Within HSE06+D3(BJ), monoclinic Sn7GeAs8Se8 (space group P2, monoclinic) (at 2 GPa) is found to have a theoretical direct band gap of 1.959 eV.
tetragonal Al3In2P5 (space group I-4m2, tetragonal) (at 1 GPa) was studied in HSE, where its theoretical direct band gap equals 2.296 eV.
Within HSE06+D3(BJ), orthorhombic BiN2F5 (space group Immm, orthorhombic) (+3.6% shear strain between [010] and [100]) is found to have a theoretical direct band gap of 4.852 eV, an E(ε) − E(0) of 0.418 meV per atom and a τ_shear of 0.203 GPa.
Within WC, Al2PSb (space group P3m1) (+3% uniaxial strain along [11-20], other dimensions held) (remark: doubtful: the gap is so narrow that the bands may be crossed or inverted) is found to have a theoretical direct band gap of 0.111 eV.